Mo3P (No. 223) by PBEsol => longitudinal sound velocity v_l (polycrystalline) 6.558 km s⁻¹, polycrystalline transverse sound velocity 3.267 km s⁻¹, elastic-constant Debye temperature T_D 452.3 K
HfZr3Ru4Sb4 (P-43m) by PBEsol => longitudinal sound velocity v_l (polycrystalline) 4.921 km s⁻¹, polycrystalline transverse sound velocity 2.373 km s⁻¹, elastic-constant Debye temperature T_D 290.3 K
Pt4ScY3Sb4 (No. 215) by PBEsol => longitudinal sound velocity v_l (polycrystalline) 4.397 km s⁻¹, polycrystalline transverse sound velocity 2.379 km s⁻¹, elastic-constant Debye temperature T_D 279.4 K
Ba4SbAs (No. 63) by HSE06 => longitudinal sound velocity v_l (polycrystalline) 2.995 km s⁻¹, polycrystalline transverse sound velocity 1.732 km s⁻¹, elastic-constant Debye temperature T_D 165.7 K
GaAl3YSr (No. 160) by HSE06 => longitudinal sound velocity v_l (polycrystalline) 5.444 km s⁻¹, polycrystalline transverse sound velocity 3.283 km s⁻¹, elastic-constant Debye temperature T_D 388.5 K
InZnMg (No. 216) by PET-OMat-S (machine-learned potential) => longitudinal sound velocity v_l (polycrystalline) 3.788 km s⁻¹, polycrystalline transverse sound velocity 2.037 km s⁻¹, elastic-constant Debye temperature T_D 240.1 K
CaAl2O4 (Fd-3m) by SevenNet-l3i5+D3(BJ) (machine-learned potential) => longitudinal sound velocity v_l (polycrystalline) 7.918 km s⁻¹, polycrystalline transverse sound velocity 3.513 km s⁻¹, elastic-constant Debye temperature T_D 532.9 K
Ca4LiP3N6 (No. 229) by SevenNet-0 (machine-learned potential) => longitudinal sound velocity v_l (polycrystalline) 5.742 km s⁻¹, polycrystalline transverse sound velocity 2.707 km s⁻¹, elastic-constant Debye temperature T_D 375.9 K
Ga2B2AsPSb2 (No. 5) by PET-OMat-S+D3(BJ) (machine-learned potential) => longitudinal sound velocity v_l (polycrystalline) 5.331 km s⁻¹, polycrystalline transverse sound velocity 3.111 km s⁻¹, elastic-constant Debye temperature T_D 382.1 K
VNbB8 (No. 12) by PBEsol (remark: doubtful: it relaxed to a cell whose proportions differ from the given one's by over 8%) => longitudinal sound velocity v_l (polycrystalline) 10.85 km s⁻¹, polycrystalline transverse sound velocity 6.774 km s⁻¹, elastic-constant Debye temperature T_D 1094 K
V3Zn6AlGa2 (C2/m) by PBEsol => longitudinal sound velocity v_l (polycrystalline) 5.869 km s⁻¹, polycrystalline transverse sound velocity 3.440 km s⁻¹, elastic-constant Debye temperature T_D 476.8 K
TiZrBa2Se6 (No. 225) by PBEsol => longitudinal sound velocity v_l (polycrystalline) 4.354 km s⁻¹, polycrystalline transverse sound velocity 2.304 km s⁻¹, elastic-constant Debye temperature T_D 257.7 K